Calculations on triclinic GdY₂ScO₆ (No. 2) with DFT-PBE yield a volume of 14.5 Å³ per atom.